HSE run on In_Hf near the a-HfO₂/a-InGa₃Zn₂O₈ interface, site in the amorphous HfO₂ film, 1.8 Å off interface 1, CN = 6 (O) (remark: one site in one model; involves a charge at which the stack's own anions bond to each other; this method missed its lab check) finished: (+1/-1) charge transition level above the VBM of amorphous InGa₃Zn₂O₈ = 1.78 eV, Ec − E(+1/-1), amorphous InGa₃Zn₂O₈ = 1.08 eV, (+1/-1) charge transition level above the VBM of amorphous HfO₂ = 1.23 eV, Ec − E(+1/-1), amorphous HfO₂ = 4.32 eV
TASK run on N substituting for O, with H added, near the a-Al₂O₃/a-InGa₃Zn₂O₈ interface, 0.2 Å into the a-InGa₃Zn₂O₈ from interface 1 (remark: one site in one model; a metastable level in HSE06; the glass itself may hold the carrier; the passivant doesn't stay bonded at the defect; includes a wider rearrangement of the stack; its depth differs with its charge; the same calculation in HSE06 missed its lab check) finished: (+2/+1) charge transition level above the VBM of amorphous InGa₃Zn₂O₈ = 0.33 eV